Calculated properties

r²SCAN+rVV10 run on bare β-Ga2O3(010), reaction Ga* + 3 HCl(g) + 2 pyridine(g) → Ga vacancy holding 3 H + GaCl3(py)2(g) (py = pyridine) at a top Ga atom (originally bonded to 3 O), 1.37 nm² cell (remark: not checked against measurements; the surface is metastable, as it has a lower form) finished: overall ΔE per removed atom = -6.09 eV